Simulation summary

Q: What does TASK give for an N dangling bond (two Si back-bonds) with S at the N site, near the polar-face Si3N4/GaN interface (interface 2, GaN (000-1) (N face)/amorphous Si3N4, d = 2.5 Å into the Si3N4) (remark: one site in one model; shallow levels aren't counted)?
A: The most stable defect charge state with the Fermi energy at the valence-band maximum of GaN is 2 e and the charge state with the lowest formation energy for E_F at the CBM of GaN is 0.00 e.